Calculated properties

BaMnF4 (I4/mcm)
functional: r2SCAN+U
mean Bader charge (Ba): 1.73 e
mean Bader charge (Mn): 1.64 e
mean Bader charge (F): -0.84 e

tetragonal Ca5Zn4Sn (P4/mmm)
functional: r2SCAN
mean Bader charge (Ca): 1.30 e
mean Bader charge (Zn): -1.28 e
mean Bader charge (Sn): -1.38 e

NbZnGaAl (I-4m2)
functional: r2SCAN
mean Bader charge (Nb): 0.54 e
mean Bader charge (Zn): -0.62 e
mean Bader charge (Ga): -0.55 e
mean Bader charge (Al): 0.62 e

orthorhombic Cu2SnS3 (Fdd2)
functional: r2SCAN
mean Bader charge (Cu): 0.54 e
mean Bader charge (Sn): 1.47 e
mean Bader charge (S): -0.85 e

TiPdSi (Pnma)
functional: r2SCAN
mean Bader charge (Ti): 1.43 e
mean Bader charge (Pd): -1.04 e
mean Bader charge (Si): -0.39 e

orthorhombic ZrCrFe (Amm2)
functional: r2SCAN
mean Bader charge (Zr): 1.22 e
mean Bader charge (Cr): -0.37 e
mean Bader charge (Fe): -0.85 e

KSr2UO5 (Immm)
functional: r2SCAN+U
mean Bader charge (K): 0.86 e
mean Bader charge (Sr): 1.59 e
mean Bader charge (U): 2.74 e
mean Bader charge (O): -1.35 e

orthorhombic Y2PtGe3 (Fmmm)
functional: r2SCAN
mean Bader charge (Y): 1.75 e
mean Bader charge (Pt): -1.58 e
mean Bader charge (Ge): -0.64 e

monoclinic Sr2TiMoO6 (C2/m)
functional: r2SCAN+U
mean Bader charge (Sr): 1.63 e
mean Bader charge (Ti): 2.37 e
mean Bader charge (Mo): 2.35 e
mean Bader charge (O): -1.33 e

tetragonal CsTlRuO4 (I-4)
functional: r2SCAN+rVV10
mean Bader charge (Cs): 0.89 e
mean Bader charge (Tl): 0.82 e
mean Bader charge (Ru): 2.06 e
mean Bader charge (O): -0.94 e

cubic Fe7Ni (Im-3m)
functional: r2SCAN
mean Bader charge (Fe): 0.06 e
mean Bader charge (Ni): -0.43 e

cubic RhF3 (Fd-3m)
functional: r2SCAN
mean Bader charge (Rh): 1.72 e
mean Bader charge (F): -0.57 e

Ni2InTe (Pbcm)
functional: r2SCAN
mean Bader charge (Ni): -0.19 e
mean Bader charge (In): 0.46 e
mean Bader charge (Te): -0.09 e

Cu2GaSe2S (Cc)
functional: r2SCAN
mean Bader charge (Cu): 0.53 e
mean Bader charge (Ga): 1.11 e
mean Bader charge (Se): -0.67 e
mean Bader charge (S): -0.82 e

tetragonal DyRu2P2 (I4/mmm)
functional: r2SCAN
mean Bader charge (Dy): 1.66 e
mean Bader charge (Ru): -0.32 e
mean Bader charge (P): -0.51 e

tetragonal BaGa2Al2 (I4/mmm)
functional: r2SCAN
mean Bader charge (Ba): 1.19 e
mean Bader charge (Ga): -1.02 e
mean Bader charge (Al): 0.43 e

tetragonal BaAg4Zn2 (I4/mmm)
functional: r2SCAN
mean Bader charge (Ba): 1.21 e
mean Bader charge (Ag): -0.36 e
mean Bader charge (Zn): 0.12 e

rhombohedral SrAg2Al (R-3m)
functional: r2SCAN
mean Bader charge (Sr): 1.41 e
mean Bader charge (Ag): -1.10 e
mean Bader charge (Al): 0.78 e

monoclinic IrPd2Bi4 (C2/m)
functional: r2SCAN
mean Bader charge (Ir): -0.78 e
mean Bader charge (Pd): -0.46 e
mean Bader charge (Bi): 0.42 e

Ag2TaNbO6 (P4/mmm)
functional: r2SCAN
mean Bader charge (Ag): 0.73 e
mean Bader charge (Ta): 3.07 e
mean Bader charge (Nb): 2.93 e
mean Bader charge (O): -1.24 e

lizardite-type Co3Si2O5(OH)4 (P31m)
functional: r2SCAN+U+rVV10
mean Bader charge (Co): 1.44 e
mean Bader charge (H): 0.58 e
mean Bader charge (Si): 3.33 e
mean Bader charge (O): -1.48 e

monoclinic Ba2Mg2Bi3 (C2/m)
functional: r2SCAN+rVV10
mean Bader charge (Ba): 1.28 e
mean Bader charge (Mg): 1.48 e
mean Bader charge (Bi): -1.84 e

SrMg12 (I4/mmm)
functional: r2SCAN
mean Bader charge (Sr): 1.27 e

monoclinic Ac2FeInO6 (C2/m)
functional: r2SCAN+U
mean Bader charge (Fe): 1.92 e
mean Bader charge (In): 1.92 e
mean Bader charge (Ac): 2.27 e
mean Bader charge (O): -1.40 e

monoclinic La6RuIr2Br3 (C2/m)
functional: r2SCAN+rVV10
mean Bader charge (La): 1.39 e
mean Bader charge (Ru): -1.84 e
mean Bader charge (Ir): -1.99 e
mean Bader charge (Br): -0.85 e

half-Heusler TaCoSn (F-43m)
functional: r2SCAN
mean Bader charge (Ta): 1.19 e
mean Bader charge (Co): -1.11 e
mean Bader charge (Sn): -0.08 e

monoclinic MnCu2Zn6 (C2/m)
functional: r2SCAN
mean Bader charge (Mn): 0.51 e
mean Bader charge (Cu): -0.24 e
mean Bader charge (Zn): -0.01 e

cubic V6AuAl (Pm-3)
functional: r2SCAN
mean Bader charge (V): 0.41 e
mean Bader charge (Au): -2.04 e
mean Bader charge (Al): -0.41 e

triclinic C5H4BaN2O5 (P-1)
functional: r2SCAN+rVV10
mean Bader charge (Ba): 1.70 e
mean Bader charge (C): 0.88 e
mean Bader charge (O): -1.29 e
mean Bader charge (N): -0.77 e
mean Bader charge (H): 0.47 e

Ca6Cu2Zn (Immm)
functional: r2SCAN
mean Bader charge (Cu): -1.84 e
mean Bader charge (Zn): -2.31 e

hexagonal Ni6RhIr (P-6m2)
functional: r2SCAN
mean Bader charge (Ni): 0.13 e
mean Bader charge (Rh): -0.26 e
mean Bader charge (Ir): -0.55 e

Cu2Au5Zn (I4/mmm)
functional: r2SCAN
mean Bader charge (Cu): 0.36 e
mean Bader charge (Au): -0.26 e
mean Bader charge (Zn): 0.57 e